DFT results

According to DFT-LDA, ZrO2 in the polar orthorhombic Pca2_1 structure doped with Si at 3.12% of cation sites and containing uncompensated O vacancies at 3.12% of O sites (0 GPa, Zr31SiO62 quasirandom supercell, single configuration, single domain, 1-axis on the long axis, 3-axis on the polarization vector as defined from cubic fluorite) (remark: not checked against measurements) has an elastic constant C44 of 85 GPa, an elastic constant C55 of 84 GPa and an elastic constant C66 of 121 GPa. According to HSE06 ΔSCF on r2SCAN+rVV10 geometries, an O atom (in H3O4Ru; bonded to H and Ru, and to Si of the surface; O-Ru 2.25 Å, O-surface Si 1.70 Å) of reacted RuO4 (split into ORu (on C and Si) and 3 × OH (with H from the slab, on Si)) on (0001)-oriented 4H-SiC with all top-layer Si atoms capped 1:1 by H (coverage 1.02 × 10¹⁴ cm⁻²) (remark: its lab check passed, but had no case like this; other products may be lower) has an EB(O 1s) (adsorbate-free surface E_vac = 0, calibrated to one experimental line) of 537.94 eV. At the r2SCAN+rVV10 level, fluorinated m-HfO2 (001) surface, bridging F density 7.6 nm⁻², following replacement of 2.8 O nm⁻² at 2 F per O (1.05 nm² surface cell) (remark: a rebuilt layer, which a real surface needn't reach; the starting surface has a lower form) shows a mean QTAIM (Bader) atomic charge of added F bonded to 1 Hf of -0.68 e and an average F–Hf distance for added F with 1 bonded Hf neighbours of 1.893 angstrom. According to r2SCAN on HSE06 geometries, an interstitial C atom in α-quartz SiO2 (charge -1, spin 1/2, about C1 symmetry, nucleus: O with 1 C at 1.33 Å and 1 Si at 1.84 Å, part of the defect, 1.33 Å from the atom with the most spin) has a site spin magnetisation (Voronoi-cell integration) of 0.203 electrons. At the optB86b-vdW on r2SCAN geometries level, Co migration by the vacancy mechanism in Ru [P63/mmc] (on Ru's site, paired with a vacancy of Ru) (remark: the same calculation in r2SCAN missed its lab check on differences between solutes) shows an activation energy of diffusion with equilibrium vacancies of 4.86 eV and an activation energy of diffusion at a fixed vacancy concentration of 1.92 eV. According to r2SCAN+rVV10//rev-vdW-DF2, the reaction CH2NH* → CH2N* + H* on Si-terminated hexagonal MoSi2(10-11) (remark: the same calculation in rev-vdW-DF2 missed its lab check) has a reaction barrier measured from the adsorbed reactant of 1.41 eV and an apparent activation barrier, referenced to the gas-phase reactant of -0.96 eV. According to r2SCAN + Landauer transport, the Mo/Mo via interface, bcc (110) on both sides, with 3.6 B atoms/nm² at the interface (bottom-up layer sequence, 0° between close-packed rows) (remark: this method missed its lab check on sharp joins of pure metals; an idealized interface) has an AR of 0.280 fΩ m², a mean electron reflection probability of 24.5 % and a specific Landauer conductance (per unit area) of 0.8744 ×10¹⁵ S/m². At the DFT (r2SCAN) level, the 12 non-hydroxyl O atoms (those within 4 Å of the defect) at interstitial H (charge -1; as a hydroxyl; nearest metals In at 2.5 Å, In at 2.5 Å, In at 2.8 Å, Zn at 2.8 Å and In at 3.0 Å) in a-InGaZnO4 obtained at a quenching rate of 270 K ps⁻¹ (remark: not checked against measurements; a learned potential made the glass; metals trap two of the electrons, and in HSE06 such forms are almost never as stable as charge +1; without the cell's charged background, about 0.2 eV higher per unit of positive charge) shows a mean O 1s binding energy shift in the initial-state approximation, relative to the same atoms without the defect of -0.20 eV.